DFT results

According to r2SCAN+rVV10//rev-vdW-DF2, the reaction Rh(cod)(Cp)* + O* → Rh(cyclo[CCHCHCHCH])(cod)* + OH* on Rh(111) (cod: 1,5-cyclooctadiene) (remark: this method puts whole depositions too far uphill; the slab's lower magnetic state isn't used) has a ΔE_rxn (species adsorbed separately) of -1.80 eV.
At the LDA level, a rocksalt-structured MgO/BeO superlattice with (001) interfaces (7 and 1 cation planes in turn, stress-free, space group Pmc21, pseudocubic axes a ≤ b, single domain at 0 K and fixed strain) (remark: not checked against measurements; functionals give different space groups; r2SCAN+rVV10 misses the rise in permittivity seen in real (Be,Mg)O films) shows a mean static relative permittivity of 11.3, a zero-frequency relative permittivity along the layer normal of 14.7, an a-axis static dielectric constant of 9.55, a b-axis static dielectric constant of 9.65 and a static permittivity ε_c of 14.7.